ScAgP2S6 in P-31c, sheet, 2 layers
functional: PBE+D3(BJ)
remark: doubtful: the result may have an error that comes from the set-up or the analysis
hole mass (harmonic mean over directions): 0.905 m_e

Zn3Mg3Hg4S4Te6 in Pm
functional: SevenNet-l3i5+D3(BJ) (machine-learned potential)
highest zone-centre vibration of the computed cell: 303.9 cm⁻¹
energy of mixing from Hg2Zn3S2Te3 and Hg2Mg3S2Te3 in the Cm structure: 4.246 meV/atom